Computed values

Zr3RuFe2 (P4/mmm), (101) surface, 6.0 Å film; r²SCAN; magnetic moment: 0.5 μB/atom
MgPb4S4Se (Cm); SG4; calculated energy gap between occupied and unoccupied states: 0.140 eV
VMn3Te8 (R-3m), freestanding sheet, 2 layers; HSE06; calculated bandgap energy: 0.0 eV
TaW2S3Se3 (Cm), freestanding sheet, 1 layer; HSE06+D3(BJ) (remark: doubtful: it includes the strain energy of another functional's geometry); formation energy from the elements: -0.7 eV atom⁻¹
Sc2Pd2Sn (P4/mbm); r2SCAN+SOC; N(E) within ~0.2 eV of EF: 0.484 states/eV per atom
ordered Sn0.125Ge0.75Si0.125 (Cm), neutral v_Sn defect (next to 2 Ge and 2 Si), 32-atom cell, from the pure elements; optB88-vdW (remark: doubtful: it includes the strain energy of another functional's geometry); formation energy E_f: 2.1 eV
Al4PAsSb2 (Amm2); WC; orientationally averaged effective hole mass (harmonic average): 0.212 mₑ
FePt2Ni (P4/mmm), Ir substituting for Ni, 1 in 8; SOGGA; N(E) within ~0.4 eV of EF: 1.012 states/eV per atom; spin polarization around the Fermi energy: -46.80 %; net spin magnetisation per cell: 37.02 μB; largest atomic spin magnetic moment: 3.143 μB
Pt4GaSn (P4/mmm), (101)-oriented surface, 13.7 Å film; r²SCAN; vacuum work function: 4.6 eV
Ti2W (P-3m1); LDA; N(E) within ~0.4 eV of EF: 1.408 states/eV per atom
Ti6AlSnC2 (Fm-3m); MACE-MPA-0 (machine-learned potential); aggregate shear-wave velocity VS: 3.900 km s⁻¹; θD from the mean sound velocity: 528.2 K
RhCo4Pt3 (C2/m), (010)-oriented surface, 4.0 Å film; r²SCAN; vacuum work function: 4.7 eV